DFT results

Q: What does DD-PBE0 on HSE06 geometries give for an indium-on-tin substitution (In_Sn) in rutile SnO2 [#136] (charge +1, spin 1, about C2v symmetry, nucleus: Sn with 6 O at 2.05 to 2.08 Å, 4.79 Å from the atom with the most spin, mean of 4 alike) (remark: the isotropic part lacks core polarization)?
A: The isotropic ¹¹⁹Sn hyperfine coupling constant A_iso is 8.53 MHz and the A_dip(¹¹⁹Sn) (A∥ = A_iso + 2A_dip) is -0.47 MHz.